| crystal | space group | case | theory | calculated minimum direct band gap [eV] | measured |
|---|---|---|---|---|---|
| copper iodide (CuI) | P3m1 | ultrathin sheet, layer count 4 | DFT-HSE06 | 2.949 | bulk CuI (γ, zincblende, F-43m): band gap 3.12 eV (direct) |
| ordered WS₁.₅Se₀.₅ | C2/m | - | PBEsol+D3(BJ) | 1.384 | - |
| GaAlS3 | C2/m | (001) surface, 6.8 Å film | DFT-r2SCAN | 2.668 | - |
| B₂NP(112̄0) slab | R3m | 8.7 Å thin film | GLLB-SC | 1.524 | - |
| ordered Sn₀.₅Ge₀.₅O₂(010) slab | Cmmm | 13.3 Å thin film | r²SCAN+rVV10 | 1.285 | - |
| ordered ZnS₀.₅Se₀.₅ | R3m | - | DFT-HSE06 | 2.498 | - |
| calcium nitride hydride (Ca₂NH) | P3̄m1 | - | DFT-PBEsol | 1.798 | - |
| WTiO₄(100) slab | Imm2 | 8.0 Å thin film | DFT-PBEsol | 0.367 | - |